Simulation summary

r2SCAN+D3(BJ) run on LaH2Br (R-3m, no. 166) finished: electron band mass = 2.49 m₀
r2SCAN+rVV10 run on Hf3SSe3Te2 (P3m1) finished: lowest zone-centre optic mode frequency (negative when imaginary) = 17.30 cm-1